First-principles data

crystal, space group, system, functional, remark, result
F-terminated α-quartz SiO2(0001) (9.7 F/nm²), -, "etch step (*O)SiF3 + HF(g) → *OH + SiF4(g) (HF breaking the last Si-O back bond; once the site has reacted with 1 HF), lateral cell size: 1.44 nm²", HSE06-D3(BJ)//r2SCAN+rVV10 with a ωB97M-V cluster correction, not checked against measurements, "adsorption energy before reaction (negative if bound) -0.24 eV; reaction energy (from the separated reactants to the separated products) -0.11 eV; reaction energy (from the separated reactants to the adsorbed products, before desorption) -0.53 eV; desorption energy of the gaseous product 0.42 eV"
diamond (C), -, Si_i, DFT (r2SCAN), the spin is unsure; a lower state may be missing, "unpaired electrons (charge +1) 1; unpaired electrons (charge -1) 1; unpaired electrons (charge -2) 0.0; local moment on the Si atom (charge +1, in its PAW sphere) -0.01 μB; local moment on the Si atom (charge -1, in its PAW sphere) -0.01 μB"
gaseous In(NMe2)2, -, name: bis(dimethylamido)indium, ωB97M-V without VV10//ωB97X-D3(BJ), -, dipole moment 0.49 D
GaInO4Zn, "P2/m, monoclinic", "P_O, no cation disorder, O site with first shell of 3 In + 1 Zn at mean distance 2.12 Å, net spin moment 1 μB in charge state +4 and 0 μB in charge state +3", HISS, it has rearranged away from the named sites; one charge is never the lowest (negative U); an unsure charge correction; such values missed their lab check, vertical emission energy if radiative (electron capture at charge +4) 0.30 eV; vertical photoionization energy (electron release from charge +3) 2.92 eV; vertical emission energy if radiative (hole capture at charge +3) 1.12 eV; vertical photoionization energy (hole release from charge +4) 3.74 eV
amorphous In-Ga-Zn oxide (In:Ga:Zn = 1:3:6), -, "O atom (neighbours Zn at 1.93 Å (which has 4 O), Zn at 1.97 Å (4 O), Zn at 1.98 Å (3 O), Zn at 2.01 Å (3 O); 1.94 Å from the defect) at an O vacancy holding one H (charge -1; as H on metal; the missing O was bonded to 1 Ga and 3 Zn; nearest metals Zn at 1.4 Å, Zn at 1.4 Å, Zn at 1.6 Å, Zn at 3.4 Å and Zn at 3.4 Å)", r2SCAN ΔSCF, "not checked against measurements; a learned potential made the glass; metals trap two of the electrons, and in HSE06 such forms are almost never as stable as charge +1; without the cell's charged background, about 0.2 eV higher per unit of positive charge", core-level O 1s binding-energy shift (relative to its element's mean in the defect-free film) -1.07 eV
gas-phase reaction [Hf(NCO)4]2 → 2 Hf(NCO)4, -, -, ωB97M-V//PBE0-D3(BJ), not checked against measurements, dissociation enthalpy at 298 K 100.0 kJ/mol; Gibbs energy of reaction at 298 K and 1 bar 49 kJ/mol; Gibbs energy of reaction at 500 K and 1 bar 12 kJ/mol; Gibbs energy of reaction at 700 K and 1 bar -24 kJ/mol
corundum-type Ga2O3, -, "Mo_Ga, q = +3, defect density 1×10²⁰ cm⁻³, without phonon-carrier scattering, orientational average", r2SCAN + T-matrix and Boltzmann transport, this method missed its lab check on dopants that give free carriers; the defect's scattering is probably a little low; the change in the bonds probably reaches beyond the atoms calculated, reduction of the lattice thermal conductivity at 300 K 18 %; added thermal resistivity at 300 K 13 m K/kW
Σ5 (210)[001] symmetrical tilt grain boundary of CsCl-type NiAl with interstitial oxygen, -, number of solute atoms per unit GB area = 2.73 nm⁻², DFT (r2SCAN), -, "shortest O-Al distance 1.87 Å; Bader charge of the O solute -1.86 e; expansion normal to the boundary, relative to the clean one 0.16 Å"
SiO2 on Si0.75Ge0.25(001) strained to Si, -, O atom (bonded to 2 Si at 1.61 to 1.63 Å with an angle of 166°; 1.6 Å from the defect's centre; 0.4 Å into the amorphous SiO2 from the interface) at a Si dangling bond (backed by two Si and one O) (charge 0; spin moment 1 μB; 0.8 Å into the Si0.75Ge0.25 from the interface) in a stack, HSE06 ΔSCF, atoms' shifts narrowly missed their lab check; one small model of the interface; the alloy is an ordered stand-in; the mean of any spin-split line, core-level O 1s binding-energy shift (relative to the same atom without the defect) -0.04 eV
"loss of one H atom from adsorbed CCHCHO to the Ir(111) surface, leaving CCHCO* and H*", -, -, rev-vdW-DF2, -, C-H distance in the transition state (breaking bond) 1.46 Å; magnitude of the transition state's imaginary frequency (rigid slab) 437 cm-1; net Bader charge on the adsorbate in the transition state -0.42 e; zero-point correction to the forward barrier -0.15 eV
gaseous GaMeF, -, name: fluoro(methyl)gallium, binary-encounter-Bethe (BEB) theory on Hartree-Fock orbitals with an ωB97M-V threshold, not checked against measurements, peak total electron-impact ionization cross section 6.68 Å²; electron energy at the peak of the ionization cross section 88 eV
aqueous HO2⁻ etch step that breaks the Si-O bond of the SiO2 model cluster Si(OSiH3)2(OH)-OSiH3 but not the etchant's O-O bond, -, "associative attack at 1 molar etchant, with 3 more water molecules included explicitly", ωB97M-V/C-PCM//B3LYP-D4, this method missed its lab check, "Gibbs energy of the reactant complex relative to the separated reactants (25 °C) -20.4 kJ/mol; Gibbs energy of the first transition state relative to the separated reactants (Si-O forms, 25 °C) 32.8 kJ/mol; Gibbs energy of the intermediate relative to the separated reactants (adduct, 25 °C) -5.3 kJ/mol; Gibbs energy of the second transition state relative to the separated reactants (Si-O breaks, 25 °C) 40.7 kJ/mol; Gibbs energy of the product complex relative to the separated reactants (25 °C) 1.3 kJ/mol"
O at the (10-11)[1-210] symmetric tilt grain boundary in hcp Ru, -, "substituting on the most compressed Ru site, one solute atom per 0.66 nm²", DFT (r2SCAN), this method missed its lab check, segregation energy from an interstitial site in bulk Ru (negative if bound) 0.00 eV
gas-phase dissociative ionization e⁻ + CdMe2 → CdMe + CH3⁺ + 2 e⁻, -, -, ωB97M-V//ωB97X-D3(BJ), not checked against measurements, thermochemical threshold energy at 0 K 12.49 eV
wurtzite BeO, -, "V_O, ground-state configuration in each charge state", DFT (r2SCAN), not checked against measurements, "relaxation volume (charge +1, Fermi level at the valence band top) 1.7 Å³; relaxation volume (charge +1, Fermi level at the conduction band bottom) 9.6 Å³; slope of the formation energy with tensile biaxial strain in the (001) plane (charge +1, Fermi level at the valence band top) 15 meV/%; slope of the formation energy with tensile strain under uniaxial stress along [100] (charge +1, Fermi level at the valence band top) 6 meV/%"
pseudomorphic molybdenum on aluminum (100), -, -, DFT-PBEsol, the same calculation in r2SCAN+rVV10 missed its lab check on wetting, "energy per atom to add monolayer 1 from the unstrained bulk metal (negative if it wets) 1.17 eV; change in surface energy from the first monolayer, against the bulk metal 2.33 J/m²; binding energy per atom of the first monolayer against free atoms (positive if bound) 5.95 eV; energy per atom to bury the first monolayer under the substrate's top layer -1.01 eV"
amorphous HfAl2O5, -, "reaction Al-O + H2O → Al-OH + H-O of one molecule with one Al-O bond, at one 1.77 Å bond picked as typical, with the attacked Al bonded to 4 O, and the leaving O to 2 Al and 1 Hf at angles of 113° and 142° to the bond", PBE0-D3(BJ) on r2SCAN+rVV10 geometries, "barely checked against measurements; a learned potential made the glass; other bonds change too; probably about 0.2 eV too low, to judge by coupled cluster on molecules; the search is unsure in glasses with a metal; the attacked bond doesn't fully break; a higher saddle may lie on the way", transition-state energy (relative to the free gas and the empty glass) 1.32 eV
gas-phase reaction MgCp2(OH2) → MgCp2 + H2O, -, -, a collision-limit estimate on ωB97M(2)//PBE0-D3(BJ), not checked against measurements; at the collision or kT/h limit, log10 of an upper bound on the high-pressure rate constant in s⁻¹ (200 °C) 13.0
protolytic elimination of HBr from SiBr4 + HCl to form SiBr3Cl in the gas phase, -, -, transition-state theory with Eckart tunneling on PW6B95-D3(BJ)//ωB97X-D3(BJ), the same calculation in ωB97M-V missed its lab check on rates, "log10 of the rate constant in cm³ molecule⁻¹ s⁻¹ (100 °C, high-pressure limit) -35.0; log10 of the rate constant in cm³ molecule⁻¹ s⁻¹ (200 °C, high-pressure limit) -30.2; log10 of the rate constant in cm³ molecule⁻¹ s⁻¹ (300 °C, high-pressure limit) -27.1; log10 of the rate constant in cm³ molecule⁻¹ s⁻¹ (400 °C, high-pressure limit) -24.9"
vacuum-separated HfO2 (111) slab containing 6 cation planes and constructed from the non-centrosymmetric orthorhombic structure (space group Pca2_1), -, "bulk polarization along c, 1×2 supercell, OH⁻ on the positive termination and H⁺ on the negative one, each at a coverage of 2 per 90 Å² cell", one-shot HSE06 on r2SCAN+rVV10 orbitals and geometries, this method missed its lab check; sensitive to the arrangement of H; the k-mesh can miss a band edge, "ionisation energy (from the bulk band edge, polarization's positive face) 7.62 eV; ionisation energy (from the bulk band edge, polarization's negative face) 7.25 eV"
SiH3F adsorbate on the Si termination of hexagonal MoSi2(10-11), -, -, RPBE//rev-vdW-DF2, the same calculation in rev-vdW-DF2 missed its lab check, "adsorption energy (negative if bound) 0.10 eV; formation energy (against HF(g), SiH4(g) and H2(g)) -0.87 eV"
reaction Ta(N(CH3)2)4* → Ta(N(CH3)2)3* + N(CH3)2* on N-terminated ε-TaN(10-11), -, -, RPBE//rev-vdW-DF2, this method puts whole depositions too far uphill, reaction energy (each species adsorbed separately) -1.85 eV
Cl-covered Si(001)-2×1, -, "reaction P(SiH3)3(g) + Cl* → P(SiH3)2* + SiH3Cl(g) (exchange with a surface group; the two bonds swap partners) at a surface Ge atom next to Si, 2.36 nm² simulation cell", transition-state theory on HSE06-D3(BJ)//r2SCAN+rVV10, not checked against measurements, "log10 of the rate of crossing the barrier in s⁻¹ (from the gas at 1 Torr, per free site, 400 °C) -5.0; log10 of the rate of crossing the barrier in s⁻¹ (from the gas at 1 Torr, per free site, 600 °C) -4.1; log10 of the rate of crossing the barrier in s⁻¹ (from the gas at 1 Torr, per free site, 800 °C) -3.5; log10 of the rate of crossing the barrier in s⁻¹ (from the gas at 1 Torr, per free site, 1000 °C) -3.1; log10 of the rate constant of crossing the barrier in s⁻¹ (from the adsorbed state, 400 °C) 3.3; log10 of the rate constant of crossing the barrier in s⁻¹ (from the adsorbed state, 600 °C) 4.7"
clean TiN(100) surface, -, "reaction RuCp2 → C10H9Ru* + H* (by C-H scission, on the surface's metal atoms; RuCp2 = bis(cyclopentadienyl)ruthenium) at a full inhibitor layer of aniline (bound by aniline → C6H6N* + ½ H2; 4.5 per nm²), less one molecule per cell,, 1.78 nm² periodic slab model", optB88-vdW//r2SCAN+rVV10, not checked against measurements; an unconfirmed saddle, "transition-state energy (relative to the separated reactants) -0.21 eV; activation barrier (from the adsorbed state) 1.30 eV; shift of the transition-state energy by the inhibitor (inhibited less uninhibited surface, each at its best site) -0.88 eV"
wurtzite GaN, P63mc, "B on Ga's site next to Mg on Ga's site, charge -1, C1 symmetry, local vibrational mode: the 3rd highest of 8", DFT (r2SCAN), may lie within the host's longitudinal optical band, harmonic wavenumber 752 cm-1; harmonic wavenumber (¹⁰B in place of ¹¹B at the defect's B) 762 cm-1
H_i in a-Ga-Zn-O (Ga:Zn = 1:1), -, "H bound to a pair of Zn atoms at distances of 1.59 and 1.79 Å, q = -1, no O closer to H than the one at 2.40 Å", DFT (r2SCAN), a learned potential made the glass; this method's wavenumbers just missed their lab check, highest harmonic wavenumber of H 1700 cm-1; Bader charge of H -0.40 e
"hydroxylated monoclinic ZrO2(-111) with 4.5 μ-OH per nm², after adsorbing 6.0 HF/nm²", -, in-plane supercell area: 1.33 nm2, r2SCAN+rVV10, "a rebuilt layer, which a real surface needn't reach", mean Bader charge (added F bonded to 1 Zr) -0.78 e; mean F-Zr bond length (added F bonded to 1 Zr) 2.075 Å
"missing O atom with Cl added, near the boundary of amorphous HfO2 on amorphous In2O3", -, 1.0 Å into the a-HfO2 from interface 1, DFT (r2SCAN), one site in one model; a lower structure may be missing; not checked against measurements, "passivation reaction energy (negative if exothermic) exchanging atoms with Cl2 molecules (Fermi level at mid-gap of amorphous In2O3) -0.97 eV; passivation reaction energy (negative if exothermic) from HCl, releasing 1/2 H2 (Fermi level at mid-gap of amorphous In2O3) 0.00 eV"
aqueous cleavage of the B-N bond of B(OH)2-NHBH2 (a cluster model of boron nitride) by HF with H3O⁺, -, "associative mechanism, 3 additional explicit waters, preformed etchant complex at 1 mol/L", ωB97M-V/C-PCM//B3LYP-D4, this method missed its lab check, "Gibbs energy of the fourth transition state relative to the separated reactants (B-N breaks and H transfer, 25 °C) 34.3 kJ/mol; Gibbs energy of the product complex relative to the separated reactants (25 °C) -9.0 kJ/mol"
Sc/Ta co-doped tetragonal ZrO2 (P42/nmc) with 6.25% Sc and 6.25% Ta on the cation sites, -, "zero pressure, one Zr28Sc2Ta2O64 SQS", DFT (r2SCAN), not checked against measurements, theoretical band gap (counting any defect levels) 4.41 eV
H2 adsorbed on Mo(110) precovered with 2.3 C6H6 per nm², -, 1.75 nm² cell, optB88-vdW//rev-vdW-DF2, the same calculation in rev-vdW-DF2 missed its lab check on clean surfaces, adsorption energy (negative if bound) -0.38 eV
gaseous Co(tmeda), -, name: (tetramethylethylenediamine)cobalt, ωB97M-V//ωB97X-D3(BJ), "a ground state's spin is unsure; not a one-electron transition, so may not be a spectrum's first strong band", Co 4s share of the orbital emptied by vertical ionization 75 %; N 2p share of the orbital emptied by vertical ionization 6 %; share of the orbital emptied by vertical ionization that lies outside the free atoms' occupied shells 12 %; root-mean-square radius of the orbital emptied by vertical ionization 2.0 Å